rSCAN gives Ba4PBiO (I4mm) (+2.25% shear strain between [100] and [001]) a computed smallest direct gap of 0.823 eV. r2SCAN+SOC predicts that As₃BGa₃N (Pmm2) (remark: doubtful: the gap is so narrow that the bands may be crossed or inverted) has a computed smallest direct gap of 0.037 eV.